Computed values

r²SCAN on HSE06 geometries gives Ca on Hf's site next to F on O's site in monoclinic HfO2 (P21/c) (charge 0, spin 1/2, on the O site with 3 Hf at a mean 2.08 Å, about C1 symmetry, nucleus: F with 2 Hf at 2.09 to 2.22 Å and 1 Ca at 2.23 Å, part of the defect, 2.94 Å from the atom with the most spin) (remark: this charge is never the stable one) a net spin on the atom (in its Voronoi cell) of 0.001 electrons.